Simulation summary

Q: What does RPBE ΔSCF on r2SCAN+rVV10 geometries give for a Sn atom (bonded to 4 N, and to 3 W of the surface) of intact adsorbed Sn(NMe2)4 on bare W(110) surface (θ = 0.88 nm⁻²) (remark: not checked against measurements; at best metastable, as a reacted form is lower)?
A: The core-level Sn 3d5/2 binding-energy shift (relative to Sn bonded to 4 N in gaseous Sn(NMe2)4, after adding the adsorbate-free surface's work function) is -1.20 eV.

Task: estimate the r2SCAN ΔSCF on r2SCAN+rVV10 geometries result for a Sn atom (bonded to 3 Co of the surface) of reacted SnCl4 (split into Sn (on Co) and 4 × Cl (on Co)) on bare Co(0001) (coverage 1.19 per nm²) (remark: not checked against measurements; other products may be lower).
Answer: Sn 3d5/2 BE shift from Sn with 4 bonded Cl neighbors in SnCl4 vapor (WF of the adsorbate-free surface added) -5.28 eV, initial-state Sn 3d5/2 binding energy shift (vs. Sn bound to 4 Cl in gaseous SnCl4, work function of the adsorbate-free surface added) -1.84 eV and final-state (FS) term of the Sn 3d5/2 CLS (ref. Sn bound to 4 Cl in SnCl4 gas, adsorbate-free surface WF added) -3.44 eV

Q: What does PBEsol ΔSCF on r2SCAN+rVV10 geometries give for a Sn atom (in C6H18N3Sn; bonded to 3 N, and to O of the surface) of the adsorbed product of the step O-H* + Sn(NMe2)4 → O-Sn(NMe2)3* + HNMe2 on hydroxylated cubic bixbyite In2O3(111) (3.4 bridging OH/nm²) (θ = 0.56 nm⁻²) (remark: not checked against measurements; the product may have lower forms)?
A: The core-level shift ΔE_B of Sn 3d5/2 referenced to Sn bonded to 4 N in isolated TDMASn molecules is -0.47 eV.

Task: estimate the HSE06 ΔSCF on r2SCAN+rVV10 geometries result for a Sn atom (bonded to 4 Cl, and to O of the surface) of intact adsorbed SnCl4 on Si(100)-(2×1) with one OH and one H coadsorbed on each dimer in a non-alternating arrangement along the row (θ = 0.85 nm⁻²) (remark: not checked against measurements; the surface is metastable, as it has a lower form; at best metastable, as a reacted form is lower; less sure, as electrons probably drifted into a level that the hole pulls down).
Answer: XPS chemical shift of Sn 3d5/2 vs. Sn bonded to 4 Cl in SnCl4(g) -2.78 eV